DFT results

r²SCAN run on rhombohedral Tl₄RhNb₃O₁₄ in R3̄m finished: net magnetization = 0.00 Bohr magnetons per atom
r²SCAN+rVV10 run on trigonal SbTe₃ in P3̄m1 finished: net magnetization = 0.00 Bohr magnetons per atom
BEEF-vdW run on CrMnSi2 in P21 finished: net magnetization = 0.58 Bohr magnetons per atom
r²SCAN run on triclinic In₃TaO₇ in P1̄ finished: net magnetization = 0.00 Bohr magnetons per atom
r²SCAN run on B2O3 in R-3c finished: net magnetization = 0.00 Bohr magnetons per atom
r²SCAN run on monoclinic HfTi₂N₃ in C2/m finished: net magnetization = 0.00 Bohr magnetons per atom
r²SCAN run on tetragonal HfNbC₂ in P4/nmm finished: net magnetization = 0.00 Bohr magnetons per atom
r²SCAN run on trigonal Tl₃₁In(P₂O₇)₈ in P3 finished: net magnetization = 0.00 Bohr magnetons per atom
r²SCAN run on monoclinic Ta₁₃O₃₃ in C2/m (remark: the magnetic order is undecided) finished: net magnetization = 0.02 Bohr magnetons per atom
r²SCAN run on trigonal BiScTeO₆ in P3̄1c finished: net magnetization = 0.00 Bohr magnetons per atom
r²SCAN run on orthorhombic YCoSi in Pnma finished: net magnetization = 0.00 Bohr magnetons per atom
r²SCAN run on hexagonal Zr₅ZnPb₃ in P6₃/mcm finished: net magnetization = 0.00 Bohr magnetons per atom